| Formula | Case | Functional | Remark | Result |
|---|---|---|---|---|
| two-atom system of uncharged Li and Bi in free space | lowest electronic state found, spin-unrestricted | scalar-relativistic r²SCAN | - | number of unpaired electrons (nα − nβ) at r = 1.5 Å 0.00; number of unpaired electrons (nα − nβ) at r = 1.6 Å 2; number of unpaired electrons (nα − nβ) at r = 1.8 Å 2; number of unpaired electrons (nα − nβ) at r = 2 Å 2; number of unpaired electrons (nα − nβ) at r = 2.2 Å 2; number of unpaired electrons (nα − nβ) at r = 2.4 Å 2 |
| two-atom system of uncharged O and Fe in free space | lowest electronic state found, spin-unrestricted | scalar-relativistic r²SCAN | - | number of unpaired electrons (nα − nβ) at r = 0.4 Å 2; number of unpaired electrons (nα − nβ) at r = 0.45 Å 2; number of unpaired electrons (nα − nβ) at r = 0.5 Å 2; number of unpaired electrons (nα − nβ) at r = 0.6 Å 2; number of unpaired electrons (nα − nβ) at r = 0.7 Å 2; number of unpaired electrons (nα − nβ) at r = 0.8 Å 2 |
| two-atom system of uncharged Ni and Tc in free space | lowest electronic state found, spin-unrestricted | scalar-relativistic MP2 | less sure, as one determinant describes the pair poorly; unlike r2SCAN's | number of unpaired electrons (nα − nβ) at r = 2 Å 3 |
| two-atom system of uncharged Be and Sb in free space | lowest electronic state found, spin-unrestricted | scalar-relativistic r²SCAN | - | number of unpaired electrons (nα − nβ) at r = 0.9 Å 1; number of unpaired electrons (nα − nβ) at r = 1 Å 1; number of unpaired electrons (nα − nβ) at r = 1.1 Å 1; number of unpaired electrons (nα − nβ) at r = 1.2 Å 1; number of unpaired electrons (nα − nβ) at r = 1.3 Å 1; number of unpaired electrons (nα − nβ) at r = 1.4 Å 1 |
| two-atom system of uncharged Lu and W in free space | lowest electronic state found, spin-unrestricted | scalar-relativistic r²SCAN | - | number of unpaired electrons (nα − nβ) at r = 0.9 Å 1; number of unpaired electrons (nα − nβ) at r = 1 Å 1; number of unpaired electrons (nα − nβ) at r = 1.1 Å 1; number of unpaired electrons (nα − nβ) at r = 1.2 Å 1; number of unpaired electrons (nα − nβ) at r = 1.3 Å 1; number of unpaired electrons (nα − nβ) at r = 1.4 Å 1 |
| two-atom system of uncharged Na and Tl in free space | lowest electronic state found, spin-unrestricted | scalar-relativistic ωB97M-V | unlike r2SCAN's | number of unpaired electrons (nα − nβ) at r = 2.4 Å 0.00; number of unpaired electrons (nα − nβ) at r = 2.6 Å 0.00; number of unpaired electrons (nα − nβ) at r = 2.8 Å 0.00 |
| two-atom system of uncharged Cr and Br in free space | lowest electronic state found, spin-unrestricted | scalar-relativistic MP2 | unlike r2SCAN's | number of unpaired electrons (nα − nβ) at r = 1.2 Å 1; number of unpaired electrons (nα − nβ) at r = 1.3 Å 3; number of unpaired electrons (nα − nβ) at r = 1.4 Å 3 |
| two-atom system of uncharged Co and Os in free space | lowest electronic state found, spin-unrestricted | scalar-relativistic Hartree-Fock | unlike r2SCAN's | number of unpaired electrons (nα − nβ) at r = 0.4 Å 3; number of unpaired electrons (nα − nβ) at r = 1.8 Å 7; number of unpaired electrons (nα − nβ) at r = 2 Å 7 |